According to r2SCAN, pyrostilpnite silver thioantimonite has a mass per unit volume of 5.78 g/cm^3, an E_hull (compound itself excluded from the hull) of -13 meV/atom and a cohesion energy of 3.08 eV atom⁻¹. When Ag3SbS3 (P21/c) is measured, the density is 5.94 g/cm³ (pyrostilpnite, specific gravity, small natural crystal aggregate).
At the HSEsol level, rhombohedral Ba₇EuZr₂Ti₆O₂₄ (R3m) shows a mass per unit volume of 6.33 g/cm^3 and an E_hull (compound itself excluded from the hull) of 8 meV/atom.